DFT results

With r²SCAN+rVV10, we obtain for melt-quenched amorphous ZrO₂-Lu₂O₃ (molar ratio 88.3:11.7) (remark: a learned potential made the glass) a density of 6.265 g/cm^3, a Young's modulus of 141 GPa, an average cation coordination number of 6.44, a bond length averaged over all bonds of 2.151 Å and a formation energy of -3.69 eV atom⁻¹.

With r²SCAN+rVV10, we obtain for amorphous Al51Sc49 oxide (remark: a learned potential made the glass) a density of 3.510 g/cm^3, a Young's modulus of 137 GPa, an average cation coordination number of 5.18, a bond length averaged over all bonds of 1.972 Å and a formation energy of -3.51 eV atom⁻¹.

With r²SCAN+rVV10, we obtain for melt-quenched amorphous HfO₂-TiO₂-Lu₂O₃-Sc₂O₃ (molar ratio 59.9:27.1:8.5:4.5) (remark: a learned potential made the glass) a density of 7.869 g/cm^3, a Young's modulus of 148 GPa, an average cation coordination number of 6.22, a bond length averaged over all bonds of 2.094 Å and a formation energy of -3.66 eV atom⁻¹.

With r²SCAN+rVV10, we obtain for amorphous Ta69Ti31 oxide (remark: a learned potential made the glass) a density of 6.767 g/cm^3, a Young's modulus of 96.6 GPa, an average cation coordination number of 5.72, a bond length averaged over all bonds of 1.956 Å and a formation energy of -3.10 eV atom⁻¹.

Calculations on amorphous Hf72Al28 oxide with r²SCAN+rVV10 (remark: a learned potential made the glass) yield a density of 8.180 g/cm^3, a Young's modulus of 171 GPa, an average cation coordination number of 6.07, a bond length averaged over all bonds of 2.049 Å and a formation energy of -3.61 eV atom⁻¹.

Calculations on melt-quenched amorphous In₂O₃-ZnO-Ga₂O₃ (37 mol% In₂O₃ and 11.1 mol% Ga₂O₃, balance ZnO) with r²SCAN+rVV10 (remark: a learned potential made the glass) yield a density of 6.315 g/cm^3, a Young's modulus of 102 GPa, an average cation coordination number of 4.98, a bond length averaged over all bonds of 2.073 Å and a formation energy of -1.74 eV atom⁻¹.

Calculations on melt-quenched amorphous Si₀.₆₄Ca₀.₁₈Y₀.₁₈O₀.₇₄N₀.₆₆ with r²SCAN+rVV10 (remark: a learned potential made the glass) yield a density of 3.341 g/cm^3, a Young's modulus of 123 GPa, an average cation coordination number of 4.87, a bond length averaged over all bonds of 2.036 Å and a formation energy of -2.31 eV atom⁻¹.

Calculations on amorphous Hf83Ti9Zr8 oxide with r²SCAN+rVV10 (remark: a learned potential made the glass) yield a density of 8.629 g/cm^3, a Young's modulus of 148 GPa, an average cation coordination number of 6.32, a bond length averaged over all bonds of 2.088 Å and a formation energy of -3.68 eV atom⁻¹.

With r²SCAN+rVV10, we obtain for melt-quenched amorphous Se₈₈Sb₁₂ (remark: a learned potential made the glass) a density of 4.498 g/cm^3, a Young's modulus of 12.0 GPa, a bond length averaged over all bonds of 2.460 Å and a formation energy of 0.0257 eV atom⁻¹.

Calculations on amorphous Zr64Hf16Al12Si8 oxynitride with 45% N with r²SCAN+rVV10 (remark: a learned potential made the glass) yield a density of 5.923 g/cm^3, a Young's modulus of 153 GPa, an average cation coordination number of 5.71, a bond length averaged over all bonds of 2.108 Å and a formation energy of -2.63 eV atom⁻¹.

Calculations on melt-quenched amorphous Si₀.₉₄Sr₀.₀₆O₀.₇₂N₀.₈₁ with r²SCAN+rVV10 (remark: a learned potential made the glass) yield a density of 2.947 g/cm^3, a Young's modulus of 159 GPa, an average cation coordination number of 4.20, a bond length averaged over all bonds of 1.810 Å and a formation energy of -1.88 eV atom⁻¹.

With r²SCAN+rVV10, we obtain for melt-quenched amorphous Y₀.₄₆Hf₀.₃₈Al₀.₁₆O₀.₉₃N₀.₅ (remark: a learned potential made the glass) a density of 6.682 g/cm^3, a Young's modulus of 130 GPa, an average cation coordination number of 5.57, a bond length averaged over all bonds of 2.185 Å and a formation energy of -2.95 eV atom⁻¹.